Calculated properties

| crystal | symmetry | case | functional | remark | result |
|---|---|---|---|---|---|
| Ca₅Au₂ | No. 15 | - | WC | - | density of electronic states g(E) within roughly 0.4 eV on either side of the Fermi level 0.800 states/eV per atom |
| MgZr₂Pt₄Zn | No. 166 | R3̄m-ordered, unlike-pair fraction 50% | HSEsol | - | density of electronic states g(E) within roughly 0.4 eV on either side of the Fermi level 0.378 states/eV per atom |
| MnFe2PtNi2 | P4mm | +2% biaxial strain in the (001) plane, other dimensions held | r2SCAN | doubtful | density of electronic states g(E) within roughly 0.4 eV on either side of the Fermi level 0.636 states/eV per atom; largest on-site spin moment 3.799 μB |
| La₆Bi₃PSe₂ | No. 12 | - | LDA | - | density of electronic states g(E) within roughly 0.4 eV on either side of the Fermi level 0.354 states/eV per atom |
| MnGeSe₄ | No. 12 | ferromagnetic (110) planes stacked antiferromagnetically | r2SCAN+rVV10 | - | density of electronic states g(E) within roughly 0.4 eV on either side of the Fermi level 0.257 states/eV per atom; largest on-site spin moment 3.228 μB; energy relative to the FM-initialized state 63.99 meV per Mn atom |
| Y₆AsBi₃Sb₂ | No. 5 | under uniaxial strain of +3% in the [100] direction | MS2 | - | density of electronic states g(E) within roughly 0.4 eV on either side of the Fermi level 0.167 states/eV per atom |
| TaNbN2 | Pm | Pm order with 42% unlike pairs | PBEsol | - | density of electronic states g(E) within roughly 0.4 eV on either side of the Fermi level 0.132 states/eV per atom; energy relative to the Pmm2 ordering with 25% unlike pairs 0.592 meV atom⁻¹ |
| TiReTe₄ | No. 59 | - | r2SCAN+rVV10 | - | density of electronic states g(E) within roughly 0.4 eV on either side of the Fermi level 0.422 states/eV per atom |
| BaVS₂H | No. 123 | - | r2SCAN | - | density of electronic states g(E) within roughly 0.4 eV on either side of the Fermi level 0.434 states/eV per atom; largest on-site spin moment 1.856 μB |
| CaMgAg3AuIn2 | Cm | - | PBEsol | - | density of electronic states g(E) within roughly 0.4 eV on either side of the Fermi level 0.323 states/eV per atom |
| InGa₅N₃As₃ | No. 25 | - | HSE06 | - | density of electronic states g(E) within roughly 0.4 eV on either side of the Fermi level 0.020 states/eV per atom |
| ZrTaSn₂S₈ | No. 10 | - | optB88-vdW | - | density of electronic states g(E) within roughly 0.4 eV on either side of the Fermi level 0.217 states/eV per atom |
| WCo₂Pt | No. 139 | pressure: 5 GPa | LDA | - | density of electronic states g(E) within roughly 0.4 eV on either side of the Fermi level 1.151 states/eV per atom; largest on-site spin moment 0.000 μB |
| KLiSeO4 | Imm2 | Imm2 order | HSE06 | doubtful: a missing or small moment may come from starting with too little spin, or none | density of electronic states g(E) within roughly 0.4 eV on either side of the Fermi level 0.249 states/eV per atom |
| Pb2CdSnTe4 | Cccm | - | r2SCAN | - | density of electronic states g(E) within roughly 0.4 eV on either side of the Fermi level 0.073 states/eV per atom |
| NiPdZn₁₀ | No. 44 | under uniaxial strain of +1.5% in the [010] direction | r2SCAN | - | density of electronic states g(E) within roughly 0.4 eV on either side of the Fermi level 0.275 states/eV per atom; E_strain 1.322 meV atom⁻¹; applied uniaxial stress (σ > 0 for tension) 2.137 GPa |